{"compound": "sodium niobium sulfide (NaNbS2)", "space_group": "P-6m2", "method": "RPA@r2SCAN", "ΔE_f [eV per atom]": -1.47}
{"compound": "GeSi7", "space_group": "Cm", "system": "-1.6% biaxial strain in the (001) plane", "method": "GW (G0W0 from r2SCAN)", "computed smallest direct gap [eV]": 1.565}
{"compound": "In5P3As2", "space_group": "Imm2", "method": "PET-OMAD-S (machine-learned potential)", "Hill-averaged shear modulus G_H [GPa]": 28.75, "E_Hill [GPa]": 74.40, "VRH Poisson's ratio": 0.294, "empirically predicted hardness H_V [GPa]": 4.341, "longitudinal wave velocity of the polycrystalline aggregate [km s⁻¹]": 4.386, "transverse sound velocity v_t of the polycrystalline aggregate [km s⁻¹]": 2.369}
{"compound": "CaAl4O7", "space_group": "C2/c", "method": "MACE-MPA-0 (machine-learned potential)", "ΔE_f [eV per atom]": -3.22, "expt.": "formation enthalpy -4025.8 kJ/mol (298 K)"}
{"compound": "RbNaAg2Se2", "space_group": "P-3m1", "method": "PET-MAD-S 1.6 (machine-learned potential)", "remark": "without LO-TO splitting", "highest optical phonon frequency at Γ [cm^-1]": 167}
{"compound": "K2CaCdBiSb", "space_group": "I212121", "method": "LDA", "remark": "doubtful: it includes the strain energy of another functional's geometry", "ΔE_f [eV per atom]": -0.61}
{"compound": "GaAu2Sb", "space_group": "R-3m", "method": "PET-OMAD-S (machine-learned potential)", "remark": "doubtful: it relaxed to a cell whose proportions differ from the given one's by over 8%", "Hill-averaged shear modulus G_H [GPa]": 22.22, "E_Hill [GPa]": 62.13, "C11 [GPa]": 149.4, "C12 [GPa]": 88.92, "C13 [GPa]": 89.43, "C33 [GPa]": 104.0}
{"compound": "SnGe5Se5Te", "space_group": "P3m1", "method": "LDA", "volume [A^3/atom]": 23.0}